DFT results

Q: What does CAM-B3LYP give for rhombohedral LuScB₂O₆ (space group R3̄)?
A: The computed band gap is 9.96 eV.

Task: estimate the TM result for cubic Ti₅Cu₃ (space group Im3̄m).
Answer: computed band gap 0.00 eV

Q: What does HSE06 give for trigonal TiMo₃N₄ (space group P3̄m1)?
A: The computed band gap is 0.00 eV.

Task: estimate the LDA result for orthorhombic MgSn₃O₄ (space group Amm2).
Answer: computed band gap 0.75 eV